With r2SCAN+rVV10, we obtain for a surface N atom (bonded to H and 2 Si; donating an H bond to N; level with the adsorbate-free surface's top heavy atom) beside reacted Hf(NMe2)4 (split into C6H17HfN3 (on N and Si), H (on N) and C2H6N (on Si)) on bare β-Si3N4(10-10) (coverage 0.76 per nm²) (remark: other products may be lower) a N–H bond length of 1.06 Å, a d_min(N–Si) of 1.69 Å, a maximum bond distance r_max(N–Si) of 1.71 Å and a r(H···N) as hydrogen-bond donor of 1.80 Å. With r2SCAN+rVV10, we obtain for an N atom (bonded to 2 H, and to Si of the surface) of intact adsorbed NH2 on (2×1)-reconstructed Si(100) surface with each dimer atom capped by one H (surface coverage 0.85 nm⁻²) (remark: at best metastable, as a reacted form is lower; a bond of the surface opens) a N–H bond length of 1.01 Å, an adsorbate–surface N–Si bond length of 1.73 Å and a Δz above the uppermost heavy atom of the adsorbate-free surface of 1.0 Å.